Calculated properties

With r2SCAN+rVV10, we obtain for C10H10K2O8S2 (P21/c) a Pugh's ratio B/G of 3.26, a longitudinal sound velocity vL of 3.99 km s⁻¹, a transverse elastic wave velocity vt of 1.86 km s⁻¹, a Debye sound velocity vD of 2.10 km s⁻¹, a θ_Debye of 281 K and a minimum lattice thermal conductivity of 0.87 W/(m K). Calculations on VPd2Cu (I4/mmm) with r2SCAN meta-GGA (remark: metallic, and in good metals electrons carry most of the heat) yield a Pugh's ratio B/G of 2.20, a longitudinal sound velocity vL of 5.31 km s⁻¹, a transverse elastic wave velocity vt of 2.82 km s⁻¹, a Debye sound velocity vD of 3.16 km s⁻¹, a θ_Debye of 392 K and a minimum lattice thermal conductivity of 1.1 W/(m K). Calculations on Sr2SiO4 (P21/m) with r2SCAN meta-GGA yield a Pugh's ratio B/G of 2.40, a longitudinal sound velocity vL of 4.95 km s⁻¹, a transverse elastic wave velocity vt of 2.56 km s⁻¹, a Debye sound velocity vD of 2.87 km s⁻¹, a θ_Debye of 348 K and a minimum lattice thermal conductivity of 0.93 W/(m K). Calculations on C7H8N4 (P21212) with r2SCAN+rVV10 yield a Pugh's ratio B/G of 3.47, a longitudinal sound velocity vL of 3.47 km s⁻¹, a transverse elastic wave velocity vt of 1.58 km s⁻¹, a Debye sound velocity vD of 1.78 km s⁻¹, a θ_Debye of 256 K and a minimum lattice thermal conductivity of 0.86 W/(m K). With r2SCAN meta-GGA, we obtain for InTiIrO6 (P42nm) a Pugh's ratio B/G of 2.51, a longitudinal sound velocity vL of 6.85 km s⁻¹, a transverse elastic wave velocity vt of 3.49 km s⁻¹, a Debye sound velocity vD of 3.92 km s⁻¹, a θ_Debye of 519 K and a minimum lattice thermal conductivity of 1.5 W/(m K). With r2SCAN+rVV10, we obtain for Ba2BeP2 (Ibam) a Pugh's ratio B/G of 1.89, a longitudinal sound velocity vL of 4.18 km s⁻¹, a transverse elastic wave velocity vt of 2.33 km s⁻¹, a Debye sound velocity vD of 2.59 km s⁻¹, a θ_Debye of 259 K and a minimum lattice thermal conductivity of 0.55 W/(m K). Calculations on Zn13Al3 (Amm2) with r2SCAN meta-GGA (remark: metallic, and in good metals electrons carry most of the heat) yield a Pugh's ratio B/G of 6.80, a longitudinal sound velocity vL of 3.90 km s⁻¹, a transverse elastic wave velocity vt of 1.37 km s⁻¹, a Debye sound velocity vD of 1.56 km s⁻¹, a θ_Debye of 189 K and a minimum lattice thermal conductivity of 0.61 W/(m K). Calculations on Mg4AgGa5 (P4/mmm) with r2SCAN meta-GGA (remark: metallic, and in good metals electrons carry most of the heat) yield a Pugh's ratio B/G of 2.60, a longitudinal sound velocity vL of 4.23 km s⁻¹, a transverse elastic wave velocity vt of 2.14 km s⁻¹, a Debye sound velocity vD of 2.39 km s⁻¹, a θ_Debye of 272 K and a minimum lattice thermal conductivity of 0.69 W/(m K). Calculations on Na2Mn2(C2O4)(SO3)2·2H2O (C2/c) with r2SCAN+U+rVV10 yield a Pugh's ratio B/G of 3.14, a longitudinal sound velocity vL of 5.40 km s⁻¹, a transverse elastic wave velocity vt of 2.56 km s⁻¹, a Debye sound velocity vD of 2.88 km s⁻¹, a θ_Debye of 379 K and a minimum lattice thermal conductivity of 1.1 W/(m K). Calculations on BiPdO3 (P21/m) with r2SCAN meta-GGA yield a Pugh's ratio B/G of 2.50, a longitudinal sound velocity vL of 4.75 km s⁻¹, a transverse elastic wave velocity vt of 2.43 km s⁻¹, a Debye sound velocity vD of 2.72 km s⁻¹, a θ_Debye of 345 K and a minimum lattice thermal conductivity of 0.97 W/(m K). With r2SCAN meta-GGA, we obtain for CrIr4 (I4/m) (remark: metallic, and in good metals electrons carry most of the heat) a Pugh's ratio B/G of 1.52, a longitudinal sound velocity vL of 5.49 km s⁻¹, a transverse elastic wave velocity vt of 3.25 km s⁻¹, a Debye sound velocity vD of 3.60 km s⁻¹, a θ_Debye of 445 K and a minimum lattice thermal conductivity of 1.2 W/(m K). With r2SCAN meta-GGA, we obtain for PbMo6Se8 (R-3) (remark: metallic, and in good metals electrons carry most of the heat) a Pugh's ratio B/G of 2.75, a longitudinal sound velocity vL of 3.60 km s⁻¹, a transverse elastic wave velocity vt of 1.78 km s⁻¹, a Debye sound velocity vD of 2.00 km s⁻¹, a θ_Debye of 214 K and a minimum lattice thermal conductivity of 0.51 W/(m K). Experimentally, it has a Debye temperature of 294 K. Calculations on Ca2Au6Si3 (P-62m) with r2SCAN meta-GGA (remark: metallic, and in good metals electrons carry most of the heat) yield a Pugh's ratio B/G of 3.30, a longitudinal sound velocity vL of 3.56 km s⁻¹, a transverse elastic wave velocity vt of 1.65 km s⁻¹, a Debye sound velocity vD of 1.86 km s⁻¹, a θ_Debye of 205 K and a minimum lattice thermal conductivity of 0.52 W/(m K). Calculations on Sn2WO5 (P21/c) with r2SCAN+rVV10 yield a Pugh's ratio B/G of 1.87, a longitudinal sound velocity vL of 3.00 km s⁻¹, a transverse elastic wave velocity vt of 1.67 km s⁻¹, a Debye sound velocity vD of 1.86 km s⁻¹, a θ_Debye of 219 K and a minimum lattice thermal conductivity of 0.55 W/(m K). Calculations on Sr2PdCuN (P4/mmm) with r2SCAN meta-GGA yield a Pugh's ratio B/G of 1.83, a longitudinal sound velocity vL of 4.50 km s⁻¹, a transverse elastic wave velocity vt of 2.53 km s⁻¹, a Debye sound velocity vD of 2.81 km s⁻¹, a θ_Debye of 305 K and a minimum lattice thermal conductivity of 0.70 W/(m K). Calculations on BaHf(AsO4)2 (C2/m) with r2SCAN meta-GGA yield a Pugh's ratio B/G of 1.56, a longitudinal sound velocity vL of 4.37 km s⁻¹, a transverse elastic wave velocity vt of 2.57 km s⁻¹, a Debye sound velocity vD of 2.85 km s⁻¹, a θ_Debye of 337 K and a minimum lattice thermal conductivity of 0.84 W/(m K).